Simulation summary

silver ditungstate in P1̄, native O interstitial (Oᵢ) / HSE / transition level ε(2+/+) measured from the VBM 0.05 eV / transition level ε(2+/+) measured down from the CBM 2.80 eV / transition level ε(+/0) measured from the VBM 0.33 eV / transition level ε(+/0) measured down from the CBM 2.52 eV / transition level ε(0/-) measured from the VBM 0.99 eV / transition level ε(0/-) measured down from the CBM 1.86 eV
Cd₃BeS₄ in I4̄2m, Cd vacancy (V_Cd), crystallographic site 2a located at 0, 0, 0 / HSE / transition level ε(2+/-) measured from the VBM 0.95 eV / transition level ε(2+/-) measured down from the CBM 1.75 eV / transition level ε(-/2-) measured from the VBM 1.00 eV / transition level ε(-/2-) measured down from the CBM 1.71 eV